Calculated properties

Compound  Space group  Case  Theory  Remark  Result
Mo  No. 229  Ti on Mo's site at the top of the slip by 1/2[1-11] on (110)  RPBE on r2SCAN geometries  not checked against measurements  segregation energy at the site closest to the fault plane (negative = bound) 0.044 eV; minimum segregation energy among sites near the fault, negative if attractive 0.020 eV
CSi  No. 216  Te on Si's site at the antiphase boundary on (110), after a lateral shift from the ideal structure, charge state 0  r2SCAN meta-GGA  not checked against measurements; the reference site may not be converged; the charge may not stay on the guest  segregation energy at the site closest to the fault plane (negative = bound) -1.220 eV